{"compound": "Zn2SiO5", "space_group": "Cm", "system": "substitutional copper on the zinc site, site fraction 1/8", "method": "MACE-MPA-0 (machine-learned potential)", "substitution energy [eV]": 2.3}
{"compound": "As8Se3", "space_group": "R-3m", "system": "substitutional phosphorus on the selenium site (6-fold site), site fraction 1/12", "method": "rVV10", "substitution energy [eV]": 0.5}